{"formula": "amorphous phase of In-Ga-Zn-O with 3:2:1 cation stoichiometry", "case": "Ga atom (bonded to 4 O; to 5 O without the defect; 2.32 Å from the defect) at an O vacancy (charge +2; the missing O was bonded to 2 In, 1 Ga and 1 Zn; nearest metals In at 2.3 Å, In at 2.3 Å, Ga at 2.3 Å, Zn at 2.4 Å and Ga at 3.6 Å)", "xc": "LAK on r2SCAN geometries", "remark": "such values missed their lab check; a learned potential made the glass; includes a lasting rearrangement of the glass", "gallium-71 quadrupolar coupling C_Q [MHz]": -14.3}